{"formula": "monoclinic ordered NaCl₀.₈Br₀.₂", "sg": "C2/m", "case": "(010) surface, film thickness 6.0 Å", "xc": "HSE06", "mean distance to the closest neighbouring atom [Å]": 2.778, "film thickness (nucleus to nucleus) [Å]": 4.296, "closest atom–atom distance [Å]": 2.728}
{"formula": "rhombohedral Ni₃Ir₂", "sg": "R3̄m", "case": "(101̄1) surface, film thickness 6.8 Å", "xc": "r2SCAN", "mean distance to the closest neighbouring atom [Å]": 2.462, "film thickness (nucleus to nucleus) [Å]": 6.061, "closest atom–atom distance [Å]": 2.389}
{"formula": "Hf4TiN4", "sg": "I4/m", "case": "(001) surface, 4.5 Å film", "xc": "r2SCAN", "mean distance to the closest neighbouring atom [Å]": 2.151, "film thickness (nucleus to nucleus) [Å]": 2.390, "closest atom–atom distance [Å]": 2.142}
{"formula": "RhCo2Al3", "sg": "P4/mmm", "case": "(110) surface, 8.2 Å film", "xc": "PBEsol", "mean distance to the closest neighbouring atom [Å]": 2.434, "film thickness (nucleus to nucleus) [Å]": 6.303, "closest atom–atom distance [Å]": 2.373}
{"formula": "rhombohedral AlCo₂Fe₂", "sg": "R3̄m", "case": "(101̄1) surface, film thickness 9.9 Å", "xc": "r2SCAN", "mean distance to the closest neighbouring atom [Å]": 2.356, "film thickness (nucleus to nucleus) [Å]": 9.190, "closest atom–atom distance [Å]": 2.240}
{"formula": "monoclinic Mo₂WTa₂S₁₀", "sg": "Cm", "case": "2D sheet, thickness 1 layer", "xc": "r2SCAN+D3(BJ)", "mean distance to the closest neighbouring atom [Å]": 2.416, "thickness between the outermost atoms [Å]": 3.115, "unit cell dimension a [Å]": 3.250, "lattice constant b [Å]": 28.15}
{"formula": "tetragonal AuNiTi₂", "sg": "P4mm", "case": "(110) surface, film thickness 8.9 Å", "xc": "r2SCAN", "mean distance to the closest neighbouring atom [Å]": 2.514, "film thickness (nucleus to nucleus) [Å]": 6.875, "closest atom–atom distance [Å]": 2.320}
{"formula": "monoclinic ordered SnS₁.₅Se₀.₅", "sg": "Cm", "case": "2D sheet, 2-layer-thick film", "xc": "r2SCAN+D3(BJ)", "mean distance to the closest neighbouring atom [Å]": 2.592, "thickness between the outermost atoms [Å]": 9.134, "mean interlayer distance [Å]": 6.058}
{"formula": "tetragonal Ru₂Ti₃", "sg": "P4/mmm", "case": "(110) surface, film thickness 4.3 Å", "xc": "r2SCAN", "mean distance to the closest neighbouring atom [Å]": 2.479, "film thickness (nucleus to nucleus) [Å]": 2.127, "closest atom–atom distance [Å]": 2.407}
{"formula": "orthorhombic ordered Ge₂.₅Si₁.₅C", "sg": "Imm2", "case": "(010) surface, film thickness 7.3 Å", "xc": "r2SCAN", "mean distance to the closest neighbouring atom [Å]": 2.129, "film thickness (nucleus to nucleus) [Å]": 6.949, "closest atom–atom distance [Å]": 1.844}
{"formula": "monoclinic ordered InP₀.₆Sb₀.₄", "sg": "C2", "case": "(100) surface, film thickness 4.8 Å", "xc": "r2SCAN", "mean distance to the closest neighbouring atom [Å]": 2.593, "film thickness (nucleus to nucleus) [Å]": 4.056, "closest atom–atom distance [Å]": 2.546}
{"formula": "monoclinic Ni₅V", "sg": "C2/m", "case": "(110) surface, film thickness 6.3 Å", "xc": "r2SCAN", "mean distance to the closest neighbouring atom [Å]": 2.393, "film thickness (nucleus to nucleus) [Å]": 5.059, "closest atom–atom distance [Å]": 2.367}